{"compound": "tetragonal La9AlSn2", "space_group": "P4/mmm", "method": "PBEsol", "average DOS within approximately ±0.4 eV of the Fermi level [states/eV per atom]": 1.174}
{"compound": "tetragonal La2Pd4As3P", "space_group": "P-4m2", "system": "Ag replacing Pd (site 1 of 3), 1 in 16", "method": "rev-vdW-DF2", "average DOS within approximately ±0.4 eV of the Fermi level [states/eV per atom]": 0.347}
{"compound": "tetragonal Pd2CuSn", "space_group": "P4/mmm", "system": "In replacing Sn, 1 in 8", "method": "HSE06", "average DOS within approximately ±0.4 eV of the Fermi level [states/eV per atom]": 0.367}
{"compound": "monoclinic Co3AlSi5", "space_group": "C2/c", "method": "HSE06", "average DOS within approximately ±0.4 eV of the Fermi level [states/eV per atom]": 0.339}
{"compound": "A15 W3Si", "space_group": "Pm-3n", "method": "r²SCAN+D3(BJ)", "average DOS within approximately ±0.4 eV of the Fermi level [states/eV per atom]": 0.406}
{"compound": "orthorhombic Hf2ZrIrN", "space_group": "Cmcm", "system": "Ru replacing Ir, 1 in 6", "method": "r2SCAN", "average DOS within approximately ±0.4 eV of the Fermi level [states/eV per atom]": 0.471}
{"compound": "orthorhombic TiMo3", "space_group": "Cmmm", "method": "r2SCAN", "remark": "doubtful: the average over energy may be far from the value at the Fermi level itself, and can even change the other way", "average DOS within approximately ±0.4 eV of the Fermi level [states/eV per atom]": 0.812}
{"compound": "La3Ag5Zn6", "space_group": "C2/m", "system": "neutral C interstitial, 28-atom cell", "method": "r2SCAN", "average DOS within approximately ±0.4 eV of the Fermi level [states/eV per atom]": 0.489}
{"compound": "Rh2Zn", "space_group": "I4/mmm", "system": "Mg substituting for Zn, 1 in 9", "method": "PBEsol", "average DOS within approximately ±0.4 eV of the Fermi level [states/eV per atom]": 1.144}
{"compound": "Cu3Au-type PdCu3", "method": "HSEsol", "average DOS within approximately ±0.4 eV of the Fermi level [states/eV per atom]": 0.245}
{"compound": "tetragonal MgRh2PtB", "space_group": "P4/mmm", "system": "neutral Rh vacancy defect, 30-atom cell", "method": "HSE06", "average DOS within approximately ±0.4 eV of the Fermi level [states/eV per atom]": 0.430}
{"compound": "cubic Mg7In", "space_group": "Fm-3m", "system": "Ga replacing In, 1 in 8", "method": "r²SCAN+SOC", "remark": "doubtful", "average DOS within approximately ±0.4 eV of the Fermi level [states/eV per atom]": 0.374}
{"compound": "Sc6P3As2Sb", "space_group": "P-1", "method": "r²SCAN+SOC", "average DOS within approximately ±0.4 eV of the Fermi level [states/eV per atom]": 0.141}
{"compound": "Ag2In5", "space_group": "I4/mmm", "system": "Cd substituting for In (site 2 of 3), 1 in 25", "method": "LDA", "average DOS within approximately ±0.4 eV of the Fermi level [states/eV per atom]": 0.402}
{"compound": "trigonal Co2Pt", "space_group": "P-3m1", "method": "SCAN", "average DOS within approximately ±0.4 eV of the Fermi level [states/eV per atom]": 0.826, "DOS spin polarization near EF [%]": -64.80, "maximum local spin moment [μ_B]": 1.974}
{"compound": "monoclinic NbWAl6", "space_group": "C2/m", "system": "neutral C interstitial defect, 24-atom cell", "method": "rSCAN", "average DOS within approximately ±0.4 eV of the Fermi level [states/eV per atom]": 0.344}
{"compound": "trigonal HfPt4Se10", "space_group": "P-3m1", "method": "GFN1-xTB (tight binding)", "average DOS within approximately ±0.4 eV of the Fermi level [states/eV per atom]": 0.392}
{"compound": "monoclinic CaYIr2Ga", "space_group": "C2", "system": "neutral Ga vacancy defect, 35-atom cell", "method": "HSE06", "average DOS within approximately ±0.4 eV of the Fermi level [states/eV per atom]": 0.324}
{"compound": "cubic CaAgZn4", "space_group": "F-43m", "method": "r2SCAN", "average DOS within approximately ±0.4 eV of the Fermi level [states/eV per atom]": 0.379}
{"compound": "cubic V6RhGa", "space_group": "Pm-3", "method": "WC", "average DOS within approximately ±0.4 eV of the Fermi level [states/eV per atom]": 1.132}
{"compound": "orthorhombic MoSi2", "space_group": "Pnma", "method": "optB86b-vdW", "average DOS within approximately ±0.4 eV of the Fermi level [states/eV per atom]": 0.112}
{"compound": "triclinic MgZr6N", "space_group": "P-1", "system": "Hf replacing Zr (14-fold site), 1 in 18", "method": "PBEsol", "average DOS within approximately ±0.4 eV of the Fermi level [states/eV per atom]": 0.975}
{"compound": "ScTa8", "space_group": "I4/mmm", "method": "r²SCAN-L", "average DOS within approximately ±0.4 eV of the Fermi level [states/eV per atom]": 1.388}
{"compound": "orthorhombic LaIrAl", "space_group": "Pnma", "system": "neutral Ir vacancy defect, 24-atom cell", "method": "PBEsol", "average DOS within approximately ±0.4 eV of the Fermi level [states/eV per atom]": 0.605}
{"compound": "cubic WFe4Al", "space_group": "F-43m", "system": "neutral antisite Al on the Fe sublattice, 24-atom cell", "method": "r2SCAN", "average DOS within approximately ±0.4 eV of the Fermi level [states/eV per atom]": 0.602, "DOS spin polarization near EF [%]": 15.77, "net μ_spin per cell [μ_B]": 29.2, "maximum local spin moment [μ_B]": 2.348}
{"compound": "trigonal ZrVN2", "space_group": "P3m1", "system": "Nb replacing Zr (site 1 of 3), 16.7% Nb", "method": "WC", "average DOS within approximately ±0.4 eV of the Fermi level [states/eV per atom]": 0.643}
{"compound": "tetragonal HfV2WN2", "space_group": "P4mm", "system": "P replacing N (next to 4 Hf, 1 V and 1 W), 12.5% P", "method": "r2SCAN", "average DOS within approximately ±0.4 eV of the Fermi level [states/eV per atom]": 0.534}
{"compound": "C15 TiCo2", "space_group": "Fd-3m", "system": "Cu replacing Co, 1 in 16", "method": "AM05", "average DOS within approximately ±0.4 eV of the Fermi level [states/eV per atom]": 1.415}
{"compound": "orthorhombic ordered Mg2.5Zn0.5Ag", "space_group": "Pbam", "system": "Cu replacing Zn, 1 in 4", "method": "LDA", "average DOS within approximately ±0.4 eV of the Fermi level [states/eV per atom]": 0.280}
{"compound": "tetragonal TiMoC", "space_group": "I41md", "method": "HSE06", "average DOS within approximately ±0.4 eV of the Fermi level [states/eV per atom]": 0.462}
{"compound": "rhombohedral Ti2WTa2C5", "space_group": "R3m", "system": "neutral C vacancy defect (next to 3 Ta and 3 W), 40-atom cell", "method": "PBEsol", "average DOS within approximately ±0.4 eV of the Fermi level [states/eV per atom]": 0.330}
{"compound": "cubic MgNi2Al", "space_group": "Fm-3m", "system": "neutral antisite Al on the Mg sublattice, 32-atom cell", "method": "PBEsol", "average DOS within approximately ±0.4 eV of the Fermi level [states/eV per atom]": 0.544}